Simulation summary

Within PBE+D3(BJ), a neutral In vacancy defect (site 3 of 4) in rhombohedral In4TeSe2S (space group R3m) (32-atom cell) (remark: doubtful: the moment doesn't fit the electron count, so bands are partly filled on this k-mesh) is found to have a net spin moment of the cell of 0.527 μB and a largest spin moment on one atom of 0.028 μB.

rhombohedral PtCoOSe(11-20) (space group R3m) (9.4 Å film) was studied in DFT (PBE), where its work function equals 4.94 eV.

The (100) surface of Ca3Au (space group Pnma) (11.7 Å film) was studied in DFT (PBEsol), where its work function equals 2.87 eV.

Within rev-vdW-DF2, monoclinic SnGeBi4Te8 (space group C2/m) is found to have a mean spacing of the layers of 13.85 Å.

Within PET-OMat-S (machine-learned potential), Ca substituting for Sr in tetragonal SrAl4 (space group I4/mmm) (1 in 5) is found to have a substitution energy of 0.22 eV.

A neutral Mg vacancy defect in parascandolaite (potassium magnesium trifluoride) (40-atom cell) was studied in DFT (PBE), where its net spin moment of the cell equals 2 μB and its largest spin moment on one atom equals 0.217 μB.

Within DFT (PBEsol), the (100) surface of HfCoNiSi2 (space group I-4m2) (7.4 Å film) is found to have a work function of 4.52 eV.

The (100) surface of TaNbN (space group P4/nmm) (4.7 Å film) was studied in DFT (PBEsol), where its mean distance to the nearest neighbour equals 2.061 Å, its distance between the film's outermost nuclei equals 3.174 Å and its shortest distance between two atoms equals 1.984 Å.

orthorhombic Ga4AlP5(100) (space group Imm2) (3.9 Å film) was studied in r2SCAN+D3(BJ), where its surface energy equals 0.88 J/m2.

Within DFT (PBEsol), the (11-20) surface of IrCu (space group R-3m) (6.7 Å film) is found to have a density of states within about 0.2 eV of the Fermi level of 1.371 states/eV per atom.

Within DFT (PBEsol), NiAs-type iron(II) telluride(11-20) (6.0 Å film) is found to have a density of states within about 0.4 eV of the Fermi level of 1.127 states/eV per atom, a spin polarisation near the Fermi level of -42.64 % and a largest spin moment on one atom of 1.878 μB.

Within MACE-MPA-0 (machine-learned potential), a sheet of HfSTe (space group P3m1) (1 layer) (remark: doubtful: it includes the strain energy of another functional's geometry) is found to have a formation energy of -1.21 eV/atom.

zinc-blende mercuric selenide(110) (space group F-43m) (6.6 Å film) was studied in DFT (PBE), where its ionization potential equals 5.34 eV. In experiments on HgSe (F-43m), the ionisation energy is 5.8 eV (photoelectric threshold).

Within PBE+D3(BJ), a sheet of InGaSeTe (space group R3m) (1 layer) is found to have a cleavage energy of 0.32 J/m2.

Within DFT (PBEsol), a free-standing 2D crystal of W4TeS7 (remark: doubtful) is found to have an electron affinity of 5.47 eV.

orthorhombic NiIrSi2(100) (space group Pmn2_1) (6.9 Å film) was studied in DFT (PBEsol), where its surface energy equals 2.30 J/m2.